According to derived from HSE06, and from the study of doping limits (r2SCAN+rVV10, against HSE06's band edges), MgCdSn2P4 (I-4) has a span between the two doping limits of 1.18 eV. According to r2SCAN+rVV10, a (10-17)-oriented surface of Y2PtSe (R-3m) has a surface energy of 1.12 J/m². According to RPBE, the (100) surface of In2Sn5Bi2 (C2/m) has a surface energy of 0.13 J/m². According to r2SCAN+U, Rb2NaCeF6 (Fm-3m) has a volume of 18.5 Å³ per atom. At the r2SCAN+rVV10 level, Fe3Co7 (C2/m) shows a shear modulus of 114 GPa and a Young's modulus of 288 GPa. At the r²SCAN level, Th3Cu4P4O2 (I4/mmm) shows a magnetic moment of 0.00 μB per atom. At the r2SCAN+rVV10 level, a neutral N vacancy in hexagonal antiperovskite Ba3SbN (P63/mmc) shows a change of the net moment by a vacancy of 0.00 μB. According to r²SCAN, a (100)-oriented surface of TiMnFe4 (F-43m) has a surface energy of 2.37 J/m². At the r²SCAN level, a (110)-oriented surface of Cu3Au-type ZrIr3 shows a work function of 4.39 eV. According to vdW-DF-cx, Sn2As2Te5 (P-3m1) has a calculated band gap of a free layer of 0.35 eV. At the a learned potential, harmonic, on a structure that the potential relaxed and DFT didn't level, Y7CuIn8Te16 (R-3m) (element: Cu) shows a lowest optical phonon at Γ (negative if imaginary) by a learned potential of -36 cm⁻¹, a highest phonon at Γ without the LO shift by a learned potential of 187 cm⁻¹, a lowest phonon among the waves that double the cell (negative if imaginary) by a learned potential of -36 cm⁻¹, a most imaginary phonon (negative, or 0 if there is none) by a learned potential of -36 cm⁻¹ and a top of the phonon spectrum by a learned potential of 190 cm⁻¹. At the the study of a defect (r2SCAN, against HSE06's band edges) level, a P interstitial (P_i) in AlSiCN (P3m1) shows a defect's formation energy in mid-gap, under the growth that favours it of 7.96 eV and an interstitial's formation energy in mid-gap, from its element of 7.94 eV. Experimentally, In2O3 (Ia-3) has an electron mass of 0.3 m_e (density-of-states). According to HSE06 with spin-orbit coupling where it matters, over all directions, In2O3 (Pnma) has an electron effective mass of 0.17 electron masses. In experiments on TaIr3 (Pm-3m), the density is 20.6 g/cm³ (approximate). According to r²SCAN, Cu3Au-type TaIr3 has a density of 21.26 g/cm³, an energy above competing phases of -160 meV/atom, a cohesive energy of 8.05 eV/atom and a states at Fermi level of 0.28 per eV per atom. According to r²SCAN, Zr24W7MoN48 (Cm) has a density of 7.05 g/cm³, an energy above competing phases of 2 meV/atom and a cohesive energy of 6.75 eV/atom. At the GGA-PBEsol level, Hf2TaC2 (C2/c) shows a shear modulus of 137 GPa and a Young's modulus of 337 GPa. According to r²SCAN, Ti5Ta (P-62m) has a density of 6.65 g/cm³, an energy above competing phases of 73 meV/atom, a cohesive energy of 5.16 eV/atom and a states at Fermi level of 1.36 per eV per atom. According to r²SCAN, a (210)-oriented surface of Zr2ZnGa2 (P4/mbm) has a work function of 4.35 eV. According to the study of adsorption in HSE06 (starting from r2SCAN's structures), the (20-1) surface of SrPt2Al3 (C2/m) has an adsorption energy of OH by HSE06 of -1.64 eV, an adsorption energy of Cl by HSE06 of -2.19 eV and an adsorption energy of Cl less that of OH by HSE06 of -0.558 eV. According to r²SCAN, a (20-1)-oriented surface of K2Mg2ZnO4 (C2/c) has a surface energy of 0.78 J/m². According to r²SCAN, a (013)-oriented surface of HfCrSi (Pnma) has a work function of 4.14 eV. At the HSE level, CdAl4As4Se (R3m) shows a complexity factor of the holes in HSE06 of 1.0, a hole mass in HSE06, in the lightest direction of 0.48 mₑ, a hole mass in HSE06, in the heaviest direction of 2.68 mₑ, a least vertical distance from the holes' band to the next, near its edge, in HSE06 of 0.06 eV, an assured complexity factor of the holes in HSE06 of 1.0 and an assured density-of-states mass of the holes in HSE06 of 0.65 mₑ. At the RPBE level, a (112)-oriented surface of Ag6ZnGa (P4/mmm) (remark: on (112), next to Ag and Ga) shows a barrier to splitting adsorbed O2 in RPBE of 0.11 eV and an energy of O2's fragments side by side in RPBE of -2.14 eV. According to r²SCAN, a (101)-oriented surface of CaMgAl3 (I-4m2) has a surface energy of 1.02 J/m². According to r²SCAN, a (110)-oriented surface of CuAu2SbO4 (P1) has a surface energy of 0.28 J/m². At the r²SCAN level, Dy2Fe14Al3 (R3m) (remark: 4f levels left out) shows a calculated band gap of 0.00 eV. At the r²SCAN level, a (110)-oriented surface of OsS2 (Pnnm) shows a surface energy of 1.49 J/m². According to r2SCAN+rVV10, P4O7S (P-1) has a density of 2.46 g/cm³, an energy above competing phases of 80 meV/atom and a cohesive energy of 4.82 eV/atom. According to HSE, Ba8W7N24S (P1) has a calculated band gap with spin-orbit coupling of 2.15 eV, a density of 6.85 g/cm³ and an energy above competing phases of 175 meV/atom. At the r²SCAN level, Gd24ScGa7O48 (Cm) shows a bulk modulus of 144 GPa. At the r²SCAN level, orthorhombic MgSiN2 (Pna21) shows a volume of 10.6 Å³ per atom. According to r²SCAN, MnPd2 (Cmmm) has a calculated band gap of 0.00 eV.